Calculated properties

formula & symmetry & system & method & remark & result \\
\hline
SbInPAs & R3m & at 1 GPa & rev-vdW-DF2 & - & mean atomic volume 29.4 Å^3/atom \\
Fe₂Pt₃Mn₂ & C2/m & - & PBEsol & not the ground state & magnetic moment per atom 1.94 μB per atom \\
TiPdNi₄ & F4̄3m & -1.2% uniaxial strain along [001] & PBEsol & - & DOS near E_F (about ±0.2 eV) 1.057 states/eV per atom; strain energy per atom 1.380 meV/atom; uniaxial normal stress (compression negative) -3.040 GPa \\
PbCd3SeTe3 & Pmm2 & +1% biaxial strain in the (001) plane & GLLB-SC & doubtful & direction-averaged hole mass m_h (harmonic mean) 0.900 m0 \\
Mg₃Hg₂STe₄ & R3m & +2% uniaxial strain along [1-100] & r2SCAN & - & strain energy per atom 1.640 meV/atom; uniaxial normal stress (compression negative) 0.827 GPa \\
NbAl6 & C2/m & - & r2SCAN & - & min. Nb–1NN distance 2.799 Å; longest Nb–X distance (X = first-shell neighbor) 2.864 Å \\
Fe2Ni3Ge & P-3m1 & - & r2SCAN & doubtful: the cells may differ in a second way, such as a distortion that only some of them made, so their differences needn't come from the stated change & magnetic moment per atom 1.20 μB per atom \\
MnP-type ZrTe & - & at 3 GPa & HSE06 & - & theoretical energy band gap 0.00 eV \\
ZrTaSiSn & P3m1 & - & PET-MAD-S 1.6 (machine-learned potential) & - & Voigt–Reuss–Hill shear modulus 53.17 GPa; VRH-averaged elastic modulus E 139.1 GPa; elastic stiffness constant C11 152.1 GPa; elastic stiffness constant C12 91.35 GPa; elastic stiffness constant C13 109.9 GPa; elastic stiffness constant C33 167.7 GPa \\
Hf4ZrRh & P4/mmm & +0.5% uniaxial strain along [001] & MS2 & - & DOS near E_F (about ±0.2 eV) 1.005 states/eV per atom \\
GdNiPb₂ & P4/nmm & - & r2SCAN & - & magnetic moment per atom 1.80 μB per atom \\
AsTe & Fm-3m & +1% uniaxial strain along [001] & LDA & - & mean atomic volume 25.6 Å^3/atom \\